Simulation summary

- Ba2PbO3 (P-1), at a temperature of 300 K: r²SCAN a-axis κph within one 100 nm crystallite 1.4 W/m-K, intragrain lattice thermal conductivity along b for a grain size of 100 nm 1.6 W/m-K, lattice thermal conductivity along the c axis within a single 100 nm grain 1.4 W/m-K